compound & case & method & remark & E_seg vs. substitutional solute in bulk NiAl (E_seg < 0: segregation favored) [eV] \\
\hline
Ru substituting for Ni at the Σ9 (221)[1-10] symmetric tilt grain boundary in CsCl-type NiAl & substituting for Ni 1.3 Å from the boundary plane, one solute atom per 0.74 nm² & DFT (r2SCAN) & not checked against measurements & 0.66 \\